formula & symmetry & system & functional & result \\
\hline
Ba₅Ir₂O₁₀ (barium iridium oxide) & C222₁ & - & r²SCAN & distance to the next valence band of its spin 0.00 eV \\
Zr-Mn-Ga-Sn compound ZrMn₆Ga₂Sn₄ & P6/mmm & 119Sn Mössbauer parameters & r²SCAN & mean isomer shift against CaSnO3 or SnO2 1.73 mm/s \\
Ca₄Bi₂Te (calcium bismuth telluride) & I4̄2d & - & r2SCAN+rVV10 & bulk modulus 39 GPa \\
Nb₂CoP (niobium cobalt phosphide) & P2₁/m & - & r²SCAN & plasma frequency 3.13 eV; rms Fermi velocity 3.21 ×10⁵ m/s; resistivity times mean free path 17.1 ×10⁻¹⁶ Ω m²; lowest plasma frequency 2.56 eV; highest plasma frequency 3.90 eV; resistivity times mean free path along best axis 11.3 ×10⁻¹⁶ Ω m² \\